Task: estimate the DFT-HSE06 result for Mo on Ge's site in rutile GeO2 in P42/mnm (charge +1, spin 1/2, about D2h symmetry, nucleus: Mo with 6 O at 1.92 to 1.94 Å, part of the defect and with the most spin) (remark: transition-metal guests' couplings missed their lab check; the orbital term is left out, and may be large).
Answer: ⁹⁵Mo principal hyperfine coupling constant of smallest magnitude 18.0 MHz, principal value of A(⁹⁵Mo) second largest in magnitude 31.8 MHz, largest-magnitude principal component of the molybdenum-95 hyperfine interaction 128 MHz and core spin-polarisation contribution to A_iso(⁹⁵Mo) 18.9 MHz